Calculations on LaMnGa3 (Pm-3m, cubic) with SCAN yield a density of 6.66 g/cm³ and a states at Fermi level of 0.30 per eV per atom.

Calculations on beta-Ge3N4 (P63/m) with r2SCAN yield a density of 5.27 g/cm³, an energy above competing phases of -155 meV/atom and a cohesive energy of 4.56 eV/atom. In experiments on Ge3N4 (rhombohedral, R-3), the density is 5.25 g/cm³ (pycnometry).

Calculations on Ca7Ni13 (Cmcm, orthorhombic) with r2SCAN yield a density of 5.51 g/cm³, an energy above competing phases of 16 meV/atom, a cohesive energy of 3.86 eV/atom and a states at Fermi level of 0.70 per eV per atom.

Calculations on Li2Nb3O3 (Cm, monoclinic) with r2SCAN yield a density of 6.00 g/cm³, an energy above competing phases of 57 meV/atom, a cohesive energy of 5.80 eV/atom and a states at Fermi level of 0.26 per eV per atom.

With r2SCAN+rVV10, we obtain for Sr2Y2Se5 (Pnnm, orthorhombic) a density of 4.90 g/cm³, an energy above competing phases of 17 meV/atom and a cohesive energy of 5.19 eV/atom.

With r2SCAN, we obtain for Zn3TeS2 (Cc, monoclinic) a density of 4.82 g/cm³, an energy above competing phases of 42 meV/atom and a cohesive energy of 2.90 eV/atom.

With r2SCAN+rVV10, we obtain for YCrNbO7 (P2_1/c, monoclinic) a density of 4.20 g/cm³, an energy above competing phases of 90 meV/atom and a cohesive energy of 6.20 eV/atom.

With r2SCAN, we obtain for Sc2InN3 (P-3m1, trigonal) a density of 5.80 g/cm³, an energy above competing phases of 67 meV/atom and a cohesive energy of 5.56 eV/atom.

Calculations on ReIrAl4 (Cmmm, orthorhombic) with r2SCAN yield a density of 9.60 g/cm³, an energy above competing phases of -25 meV/atom, a cohesive energy of 5.49 eV/atom and a states at Fermi level of 0.01 per eV per atom.

With r2SCAN+U, we obtain for Cs5Ni2Fe3O10 (C2, monoclinic) a density of 5.06 g/cm³ and an energy above competing phases of 28 meV/atom.

With r2SCAN, we obtain for modified ludwigite-type Mg2Al2O5 a density of 3.80 g/cm³, an energy above competing phases of 98 meV/atom and a cohesive energy of 5.85 eV/atom.

With r2SCAN+rVV10, we obtain for HfCO4 (P-1, triclinic) a density of 5.42 g/cm³, an energy above competing phases of 59 meV/atom and a cohesive energy of 6.86 eV/atom.